We ran r²SCAN on Sc₄P₃S (space group #221) and found that its incompressibility is 105 GPa. We ran PET-OMAD-S (machine-learned potential) on Zr₂MgAl (space group #65) and found that its incompressibility is 80 GPa. When NiPd₃In₄ (space group #229) is calculated with r²SCAN, the incompressibility is 134 GPa. When MgAgZn2 (space group I4/mmm) is calculated with PET-MAD-S 1.6 (machine-learned potential), the incompressibility is 74 GPa. We ran PET-OMAD-S (machine-learned potential) on Cu₂CdPbS₂Se₂ (space group #5) and found that its incompressibility is 60 GPa. When ZrPdNiSi₂ (space group #119) is calculated with SevenNet-0 (machine-learned potential), the incompressibility is 177 GPa. We ran PBEsol on Mg₆SSe₅ (space group #12) and found that its incompressibility is 67 GPa. We ran PBEsol on W₂RuAg (space group #65) and found that its incompressibility is 282 GPa. We ran PBEsol on Rb₂MnCl₄Br₂ (space group #139) and found that its incompressibility is 13 GPa. When Cu₂ZnPbTe₄ (space group #121) is calculated with PBEsol, the incompressibility is 50 GPa. When Mo₃B₄ (space group #71) is calculated with PET-OMAD-S (machine-learned potential), the incompressibility is 286 GPa. We ran rVV10 on HfSe2I2 (space group C2/m) and found that its incompressibility is 21 GPa.